Calculated properties

Task: estimate the DFT-PBEsol result for Ba2Al2O5 in I-42m.
Answer: E_form -2.87 eV atom⁻¹

Task: estimate the DFT-PBEsol result for yttrium fluoroselenide in P4/nmm.
Answer: frequency of the lowest Γ-point optical mode (negative values denote imaginary frequencies) -137.6 cm-1

Task: estimate the DFT-r2SCAN result for PdAu2Sn4 in R-3m (ε_[0001] = +1%, uniaxial).
Answer: lattice constant a 4.420 Å, cell length c 28.64 Å, ρ_calc 10.03 g/cm³, average nearest-neighbor distance 2.771 Å, shortest Pd–X distance (X in the first shell) 2.775 Å and largest Pd–ligand distance in the first coordination shell 2.807 Å

Q: What does DFT-HSE06 give for MoZnAl2 in I-4m2?
A: The single-crystal elastic constant C44 is 113.7 GPa, the Hill-averaged Poisson ratio is 0.199, the polycrystalline longitudinal elastic wave velocity v_l is 6.985 km/s, the aggregate shear-wave velocity V_S is 4.284 km/s and the Debye temperature from elastic constants is 577.0 K.

Task: estimate the HSE06+D3(BJ) result for HfSnSe4 in C2/m.
Answer: mean atomic volume 24.5 Å^3/atom

Q: What does DFT-HSE06 give for calcium peroxide in Cmcm (-3% biaxial strain parallel to (001))?
A: The mean atomic volume is 13.7 Å^3/atom.

Task: estimate the DFT-PBEsol result for LaLuNiCu in Amm2.
Answer: mean atomic volume 20.7 Å^3/atom

Q: What does DFT-PBEsol give for bismite (bismuth oxide) (at a pressure of 5 GPa) (remark: without LO-TO splitting)?
A: The highest optical phonon frequency at Γ is 532 cm-1.

Task: estimate the optPBE-vdW result for AlB2N3 in I-4m2 (at a pressure of 6 GPa).
Answer: calculated energy band gap 3.42 eV

Q: What does DFT-r2SCAN give for Ta2NbSb in Ama2?
A: The mean atomic volume is 18.3 Å^3/atom.

Task: estimate the HSE12s result for Mg4IrPdIn2 in P-6m2 (in the unit cell of Mg4IrNiIn2).
Answer: average DOS within approximately ±0.2 eV of the Fermi level 0.426 states/eV per atom

Q: What does DFT-PBEsol give for IrPd3Al4 in P4/mmm?
A: The electron-phonon resistivity at 300 K is 12.0 μΩ·cm.

Task: estimate the PET-MAD-S 1.6+D3(BJ) (machine-learned potential) result for In3GaN2As2 in Cm (+1% biaxial strain in the (010) plane, other dimensions held) (remark: without LO-TO splitting).
Answer: highest optical phonon frequency at Γ 522 cm-1

Q: What does EV93 give for Tl2CdF4 in I4/mmm?
A: The calculated energy band gap is 4.03 eV.

Q: What does DFT-PBEsol give for Mg2V3O8 in P6_3mc (remark: doubtful: the cells may differ in a second way, such as a distortion that only some of them made, so their differences needn't come from the stated change)?
A: The E_form is -2.53 eV atom⁻¹.

Q: What does SG4 give for CaMgAu2Sn in F222?
A: The mean atomic volume is 22.5 Å^3/atom.

Task: estimate the PET-OMat-S+D3(BJ) (machine-learned potential) result for AgCaCoH6 in F-43m (remark: without LO-TO splitting).
Answer: highest optical phonon frequency at Γ 1836 cm-1

Q: What does DFT-r2SCAN give for MnNi7 in Fm-3m (-0.75% biaxial strain in the (001) plane)?
A: The calculated energy band gap is 0.00 eV.

Task: estimate the DFT-HSE06 result for ZrPt2Zn in P4/mmm.
Answer: E_form -0.84 eV atom⁻¹

Q: What does DFT (LDA) give for Se2S in C2 (+2.4% biaxial strain parallel to (010))?
A: The calculated lowest direct band-gap energy E_dir is 1.049 eV.

Q: What does DFT (LDA) give for Ge6S5Se in C2/m (remark: doubtful: it includes the strain energy of another functional's geometry)?
A: The E_form is -0.31 eV atom⁻¹.

Q: What does DFT-HSE06 give for TaVMo2 in Cmmm?
A: The average DOS within approximately ±0.2 eV of the Fermi level is 0.627 states/eV per atom and the average band velocity magnitude at E_F is 5.788 10⁵ m/s.

Task: estimate the DFT-r2SCAN result for L10 AuCu in P4/mmm (-2.4% uniaxial strain along [001], other dimensions held) (remark: doubtful: the k-mesh, or the interpolation on it, may be too coarse).
Answer: largest Cu–ligand distance in the first coordination shell 2.808 Å

Task: estimate the DFT-r2SCAN result for TaNbAu3 in Cmcm.
Answer: mean atomic volume 17.4 Å^3/atom